[DFT (PBEsol)] (001) Hf₂Zn₃ surface (space group Cmcm), t_film = 4.2 Å: density of states within about 0.2 eV of the Fermi level = 1.249 states/eV per atom
[DFT (PBEsol)] SrGe, (001)-oriented slab, thickness: approx. 10 Å (remark: doubtful): density of states within about 0.2 eV of the Fermi level = 0.423 states/eV per atom
[DFT (PBEsol)] (110) RhCo surface (space group I4₁/amd), t_film = 9.0 Å: density of states within about 0.2 eV of the Fermi level = 1.696 states/eV per atom, spin polarisation near the Fermi level = -11.14 %, largest spin moment on one atom = 1.950 μB
[HSE06 hybrid DFT] YbAl₂Ge₂ (space group P3̄m1): density of states within about 0.2 eV of the Fermi level = 0.110 states/eV per atom
[r2SCAN meta-GGA] (101) Mg₄Pt₅Al surface (space group P4/mmm), t_film = 8.6 Å: density of states within about 0.2 eV of the Fermi level = 0.287 states/eV per atom
[r2SCAN meta-GGA] (112̄0) BaYPd₂Ga₂ surface (space group P3̄m1), t_film = 4.5 Å: density of states within about 0.2 eV of the Fermi level = 0.835 states/eV per atom
[HSE06 hybrid DFT] RuCo₃ (space group P3̄m1): density of states within about 0.2 eV of the Fermi level = 0.446 states/eV per atom, spin polarisation near the Fermi level = -20.37 %, largest spin moment on one atom = 2.182 μB
[rVV10] VPdTe₄ (space group Cm), free-standing 2D crystal, thickness 1 layer: density of states within about 0.2 eV of the Fermi level = 0.683 states/eV per atom, spin polarisation near the Fermi level = 38.23 %, largest spin moment on one atom = 1.028 μB
[OFR2] WPd3 (space group Pmmn): density of states within about 0.2 eV of the Fermi level = 0.637 states/eV per atom
[HSE06 hybrid DFT] CaLaS2, (110) film, about 12 Å thick ({100} on the underlying cubic axes), with Pb for the outermost Ca: density of states within about 0.2 eV of the Fermi level = 0.371 states/eV per atom
[SG4] RhInBi (space group F-43m), (110) surface, 16.0 Å film: density of states within about 0.2 eV of the Fermi level = 0.496 states/eV per atom
[v2-sregTM] Hf2RhZn (space group P4/mmm): density of states within about 0.2 eV of the Fermi level = 0.589 states/eV per atom, mean Fermi velocity = 4.249 10⁵ m/s
[DFT-LDA] Y3Au4Ga2 (space group C2/m): density of states within about 0.2 eV of the Fermi level = 0.514 states/eV per atom
[DFT (PBEsol)] (110) CoNiZnGe surface (space group F4̄3m), t_film = 8.1 Å: density of states within about 0.2 eV of the Fermi level = 0.546 states/eV per atom, largest spin moment on one atom = 0.000 μB
[r²SCAN+rVV10+SOC] (100) SrRhZn surface (space group P4/nmm), t_film = 4.5 Å (remark: doubtful): density of states within about 0.2 eV of the Fermi level = 0.588 states/eV per atom
[DFT (PBEsol)] (100) Ag₂Sn surface (space group I4/mmm), t_film = 9.1 Å: density of states within about 0.2 eV of the Fermi level = 0.320 states/eV per atom
[r²SCAN+SOC] (110) Zr₂TiAu surface (space group P4/mmm), t_film = 4.4 Å: density of states within about 0.2 eV of the Fermi level = 1.326 states/eV per atom
[DFT-LDA] Mg₄Ag₃Ge (space group R3̄m): density of states within about 0.2 eV of the Fermi level = 0.293 states/eV per atom
[DFT (PBEsol)] (100) SrAg₂Al₂ surface (space group I4/mmm), t_film = 6.5 Å: density of states within about 0.2 eV of the Fermi level = 0.474 states/eV per atom
[r2SCAN meta-GGA] (001) Au₂CuSn₄ surface (space group C2/m), t_film = 17.6 Å: density of states within about 0.2 eV of the Fermi level = 0.372 states/eV per atom
[r2SCAN meta-GGA] (001) In₆GaSn₂ surface (space group C2/m), t_film = 10.1 Å: density of states within about 0.2 eV of the Fermi level = 0.349 states/eV per atom
[r²SCAN+rVV10] InGa₂N₂As (space group Imm2): density of states within about 0.2 eV of the Fermi level = 0.102 states/eV per atom
[rev-vdW-DF2] IrNiSi₄ (space group R3̄m): density of states within about 0.2 eV of the Fermi level = 0.228 states/eV per atom
[v2-sregTM] (101̄0) HgBi₂ surface (space group P3̄m1), t_film = 7.8 Å (remark: doubtful): density of states within about 0.2 eV of the Fermi level = 0.501 states/eV per atom
[r2SCAN meta-GGA] ZrRh₅Al₄, (101)-oriented slab, thickness ≈ 9 Å, indices referred to the ordered cell: density of states within about 0.2 eV of the Fermi level = 0.391 states/eV per atom
[HSEsol] (100) ScMnRuSi₂ surface (space group I4̄m2), t_film = 5.8 Å: density of states within about 0.2 eV of the Fermi level = 0.277 states/eV per atom, spin polarisation near the Fermi level = 3.45 %, largest spin moment on one atom = 3.971 μB
[rMS-RPBEl] (001) ScHfAg surface (space group Pnma), t_film = 12.0 Å: density of states within about 0.2 eV of the Fermi level = 1.581 states/eV per atom
[SOGGA] Nb₄Ni (space group Fmmm): density of states within about 0.2 eV of the Fermi level = 1.040 states/eV per atom
[HSE06 hybrid DFT] (101̄0) LaIrSb surface (space group P6̄2m), t_film = 19.4 Å: density of states within about 0.2 eV of the Fermi level = 0.338 states/eV per atom
[rMS-RPBEl] Ni₃GeTe₂ (space group P6₃/mmc), free-standing 2D crystal, layer count 2: density of states within about 0.2 eV of the Fermi level = 0.532 states/eV per atom
[r²SCAN+SOC] TaW₆ (space group I4/mmm): density of states within about 0.2 eV of the Fermi level = 0.310 states/eV per atom
[r2SCAN meta-GGA] (001) PtBiSb surface (space group P2₁3), t_film = 13.2 Å: density of states within about 0.2 eV of the Fermi level = 0.280 states/eV per atom